Calculated properties

Crystal; Symmetry; Functional; Remark; Result
PuBeRbSe₃; P2₁/m; r²SCAN+rVV10; -; net spin moment 0.83 Bohr magnetons per atom
AlLa₆Sb₂; P6̄2m; r²SCAN+rVV10; -; "Sb 5s PDOS per atom integrated over occupied states 1.5; occupied Sb 5s band center relative to the Fermi level -9.38 eV; Sb 5p PDOS per atom integrated over occupied states 3.7; occupied Sb 5p band center relative to the Fermi level -2.71 eV"
Zn₅Au₄La₂; Fmmm; DFT-r2SCAN; -; formation energy per atom -0.57 eV per atom
Co₃Mn₂Ge; P3̄m1; r²SCAN+SOC; -; spin-only saturation magnetization μ₀M_s 1.53 T
ZnPt₁₄Mo; P4/mmm; DFT-r2SCAN; -; "interband contribution to ε_2 at 0.5 eV 157; interband contribution to ε_2 at 0.75 eV 103; interband contribution to ε_2 at 1 eV 94; interband contribution to ε_2 at 1.25 eV 69; interband contribution to ε_2 at 1.5 eV 53; interband contribution to ε_2 at 2 eV 29"
PIO₄; C2/c; DFT-r2SCAN; -; "average volume of phosphorus atoms by Bader partitioning 2.9 Å^3; average volume of iodine atoms by Bader partitioning 24.4 Å^3; average volume of oxygen atoms by Bader partitioning 15.5 Å^3"
In₆I₅Br; C2/m; r²SCAN+rVV10; -; formation energy per atom -0.49 eV per atom
Ga₃PdY; I4̄m2; DFT-r2SCAN; metallic, and in good metals electrons carry most of the heat; "ratio of bulk to shear moduli (K/G) 2.68; longitudinal sound velocity 4.56 km s⁻¹; transverse elastic wave velocity v_t 2.28 km s⁻¹; average sound velocity 2.55 km s⁻¹; θ_D 289 K; minimum lattice thermal conductivity κ_min 0.73 W/mK"